[r2SCAN+rVV10] TiNb3Te3I5 [R3m]: largest site-resolved magnetic moment = 1.09 μB, saturation magnetic polarisation Js = 0.07 T
[r2SCAN+U] La3MoO6 [R-3, no. 148] (remark: the magnetic order is undecided): largest site-resolved magnetic moment = 1.86 μB, saturation magnetic polarisation Js = 0.00 T, energy by which FM order is favored over the best competing order = -1 meV per magnetic atom
[r2SCAN] Mn2PdRhTe2 [P-4m2, no. 115]: largest site-resolved magnetic moment = 4.23 μB, saturation magnetic polarisation Js = 0.88 T, modulus of the electron spin polarization P(EF) = 66 %, energy by which FM order is favored over the best competing order = 52 meV per magnetic atom
[r2SCAN] Zr6Al2N [Fm-3m, no. 225] (remark: the magnetic order is undecided): largest site-resolved magnetic moment = 0.05 μB, saturation magnetic polarisation Js = 0.06 T, modulus of the electron spin polarization P(EF) = 49 %, energy by which FM order is favored over the best competing order = 1 meV per magnetic atom
[r2SCAN+U] NiPd3O4 [Pmna, no. 53]: largest site-resolved magnetic moment = 1.59 μB, saturation magnetic polarisation Js = 0.00 T, energy by which FM order is favored over the best competing order = -8 meV per magnetic atom
[r2SCAN+U] GaRhMo3O8 [Cc, no. 9]: largest site-resolved magnetic moment = 1.53 μB, saturation magnetic polarisation Js = 0.00 T
[r2SCAN] Ti2Mo3CrC6 [P-6m2, no. 187]: largest site-resolved magnetic moment = 0.66 μB, saturation magnetic polarisation Js = 0.00 T, modulus of the electron spin polarization P(EF) = 0.00 %, energy by which FM order is favored over the best competing order = -8 meV per magnetic atom
[r2SCAN+U] orthorhombic perovskite LaCrO3: largest site-resolved magnetic moment = 2.37 μB, saturation magnetic polarisation Js = 0.00 T, energy by which FM order is favored over the best competing order = -63 meV per magnetic atom [measured: ordered moment 2.8 μB (perovskite, for Cr)]